Simulation summary

Compound, Space group, Case, Functional, Result
CuPt-ordered In2PAs, R3m, -, r²SCAN, minimum optical phonon frequency ω_min at the Γ point (imaginary modes negative) 49.29 cm^-1; orientation-averaged phonon thermal conductivity at 300 K 36.83 W m⁻¹ K⁻¹; in-plane (⊥ c) lattice thermal conductivity at 300 K 35.71 W m⁻¹ K⁻¹; c-axis lattice thermal conductivity at 300 K 39.05 W m⁻¹ K⁻¹; isotropic average of the lattice thermal conductivity tensor at 300 K in the absence of isotopic disorder 36.94 W m⁻¹ K⁻¹
In2AlGaSe6, P1, -, r2SCANh, "calculated direct gap Eg,dir 2.023 eV"
LaSc2Cu, P4mm, on the lattice of LaY2Cu, PBEsol, minimum optical phonon frequency ω_min at the Γ point (imaginary modes negative) 60.19 cm^-1
NiMg2O3, "Immm, no. 71", -0.5% uniaxial strain along [100], PBE0-1/3, magnetic moment per atom 0.00 μB/atom